crystal  space group  system  theory  remark  result
interfacial N dangling bond backed by two Si and one Ga, with F added, in Si$_3$N$_4$ on the polar faces of GaN  -  GaN(0001)/a-Si$_3$N$_4$, Ga face, interface 1, distance 1.1 Å into a-Si$_3$N$_4$  DFT-HSE06  one site in one model; the site was built around H, so may be tight; a lower structure may be missing; a nearby site is lower; a lower state of another sort isn't counted; the defect moves or rebonds away from this site; not checked against measurements  dissociation energy for release of a free F atom, defect charge q = 0 in both initial and final states 1.19 eV
zincite (ZnO)  -  $\mathrm{Pb_{Zn}}$ defect, μ$_{tot}$(q = +2) = 0 μB, μ$_{tot}$(q = +1) = 1 μB  HISS  such values missed their lab check  Franck–Condon relaxation energy in charge state +2 after a vertical transition from charge state +1 1.06 eV; electron–phonon coupling strength (Huang–Rhys factor) in charge state +2, from the geometry of charge state +1 19; ħω_eff, charge state q = +2, along the +2/+1 configuration coordinate 54 meV; Franck–Condon relaxation energy in charge state +1 after a vertical transition from charge state +2 0.99 eV; electron–phonon coupling strength (Huang–Rhys factor) in charge state +1, from the geometry of charge state +2 20; ħω_eff, charge state q = +1, along the +2/+1 configuration coordinate 47 meV
NiAl  #221  pure shear stress on the (110) plane in the [1$\bar{1}$0] direction  RPBE  not checked against measurements; in r2SCAN an instability sets in before the peak  γ$_{eng}$ at τ$_{peak}$ 52.5 %
acetic acid adsorbed on GaN(0001), with H on three in four of the top Ga atoms  -  molecular adsorption, coverage 0.95 nm⁻²  r2SCAN+rVV10  the slab has an unscreened polarization field; at best metastable, as a reacted form is lower in r2SCAN+rVV10  surface deformation energy 0.22 eV; deformation energy of the adsorbate 0.17 eV; adsorbate-surface interaction energy relative to the deformed fragments -2.06 eV; dispersion component of the adsorption energy from the nonlocal correlation functional -0.27 eV
Os  #194  magnesium impurity atoms dissolved  optB86b-vdW on r2SCAN geometries  the same calculation in r2SCAN missed its lab check on differences between solutes  equilibrium activation energy for diffusion by the vacancy mechanism, relative to its most stable site 6.03 eV
InGaZnO$_4$ with an amorphous structure  -  reaction In-O + HBr → In-Br + H-O of one molecule with one In-O bond, one reaction site selected for a low transition state, bond length 2.09 Å, 5 O on the attacked In, 1 Zn and 2 In on the leaving O, angles to that bond at O of 93° and 132°  rev-vdW-DF2 on r2SCAN+rVV10 geometries  the same calculation in r2SCAN+rVV10 missed its lab check on reaction energies; a learned potential made the glass; other bonds change too; the search is unsure in glasses with a metal; the molecule falls apart with no barrier; includes a lasting rearrangement of the glass  energy of reaction from the separated gas molecule and glass, negative when energetically favored 0.08 eV
reaction Rh(acac)(cod)(g) + 21/2 O3(g) → Rh(s) + 11 CO2(g) + 2 CO(g) + 19/2 H2O(g)  -  acac: acetylacetonate, cod: 1,5-cyclooctadiene  RPBE//rev-vdW-DF2  this method missed its lab check, putting depositions too far uphill  electronic energy change of the reaction, ΔE -77.93 eV; ΔG at 200 °C with each gas at 1 bar -85.48 eV; ΔG at 300 °C with each gas at 1 bar -87.09 eV; ΔG at 400 °C with each gas at 1 bar -88.69 eV
rutile SnO2  P42/mnm  Co on Sn's site, charge 0, spin 1/2, about D2h symmetry, nucleus: Sn with 6 O at 2.06 to 2.07 Å, 5.85 Å from the atom with the most spin, mean of 4 alike  r2SCAN on HSE06 geometries  -  integrated spin magnetization in the atom's Voronoi volume 0.000 electrons